First-principles data

TlFeMoF6 (I-4m2) by r2SCAN+U → density ρ 5.45 g/cm3, ΔE vs. competing phases 20 meV/atom
wolframite-type iron(III) vanadate by PBE → density ρ 4.67 g/cm3, atomisation energy per atom 5.61 eV per atom; vs observed: FeVO4 (P-1): density 3650 kg/m³
LiPbF3 (R3c) by r2SCAN → density ρ 7.34 g/cm3, ΔE vs. competing phases 10 meV/atom, atomisation energy per atom 4.20 eV per atom
ScCo3BeB (P6/mmm) by r2SCAN → density ρ 6.16 g/cm3, ΔE vs. competing phases 25 meV/atom, atomisation energy per atom 5.04 eV per atom, DOS at the Fermi level 0.53 per eV per atom
CsRbCaBr2Cl2 (Cmcm) by r2SCAN → density ρ 3.17 g/cm3, ΔE vs. competing phases 4 meV/atom, atomisation energy per atom 3.61 eV per atom
NiRh2Al3 (P4/mmm) by r2SCAN → density ρ 7.50 g/cm3, ΔE vs. competing phases 17 meV/atom, atomisation energy per atom 5.37 eV per atom, DOS at the Fermi level 0.43 per eV per atom
CoMoN2 (P63/mmc) by r2SCAN → density ρ 7.96 g/cm3, atomisation energy per atom 5.34 eV per atom
LiCoF4 (P21/c) by r2SCAN+U → density ρ 3.87 g/cm3, ΔE vs. competing phases 42 meV/atom
HBO2 (metaboric acid) (P212121) by r2SCAN → density ρ 2.58 g/cm3, ΔE vs. competing phases 40 meV/atom, atomisation energy per atom 5.49 eV per atom; vs observed: HBO2 (I, cubic, P-43n): density 2.486 g/cm³
chalcopyrite TlCuS2 by r2SCAN → density ρ 6.19 g/cm3, ΔE vs. competing phases 1 meV/atom, atomisation energy per atom 3.29 eV per atom, DOS at the Fermi level 0.02 per eV per atom; vs observed: density 6.32 g/cm³ (chalcopyrite)
Rb2Zr(BO3)2 (R-3m) by r2SCAN → density ρ 4.13 g/cm3, ΔE vs. competing phases -26 meV/atom, atomisation energy per atom 6.15 eV per atom
Pd15Tl4Pb (P4/mmm) by r2SCAN → density ρ 13.09 g/cm3, ΔE vs. competing phases 30 meV/atom, atomisation energy per atom 3.86 eV per atom, DOS at the Fermi level 0.79 per eV per atom